DFT results

Task: estimate the r2SCAN with spin–orbit coupling result for ZrCo4Ni (F-43m, cubic).
Answer: μ₀M_spin 1.01 T

Task: estimate the r2SCAN with spin–orbit coupling result for LiAlCr4Te8 (F-43m).
Answer: μ₀M_spin 0.38 T

Task: estimate the r2SCAN with spin–orbit coupling result for K2NaCrF6 (Fm-3m, cubic).
Answer: μ₀M_spin 0.25 T

Q: What does r2SCAN with spin–orbit coupling give for HfCo4Zn (F-43m)?
A: The μ₀M_spin is 0.84 T.

Task: estimate the r2SCAN with spin–orbit coupling result for MoMnRhGe (F-43m).
Answer: μ₀M_spin 0.44 T

Task: estimate the r2SCAN with spin–orbit coupling result for NiV2S4 (Fd-3m).
Answer: μ₀M_spin 0.20 T

Task: estimate the r2SCAN with spin–orbit coupling result for ZrCo6Zn6 (Immm).
Answer: μ₀M_spin 0.65 T

Q: What does r2SCAN with spin–orbit coupling give for CrMnCoGe (F-43m, cubic)?
A: The μ₀M_spin is 0.46 T.

Task: estimate the r2SCAN with spin–orbit coupling result for VCrMnRu (F-43m).
Answer: μ₀M_spin 0.44 T

Task: estimate the r2SCAN with spin–orbit coupling result for V2MnIr (F-43m, cubic).
Answer: μ₀M_spin 0.42 T

Task: estimate the r2SCAN with spin–orbit coupling result for BaEuI2F2 (P4mm, tetragonal).
Answer: μ₀M_spin 0.51 T

Task: estimate the r2SCAN with spin–orbit coupling result for Fr2KGdAt6 (Fm-3m).
Answer: μ₀M_spin 0.15 T